First-principles data

Within r2SCAN, La6O5N (space group C2/m) is found to have an average Bader charge of La of 1.55 e, an average Bader charge of O of -1.48 e and an average Bader charge of N of -1.89 e.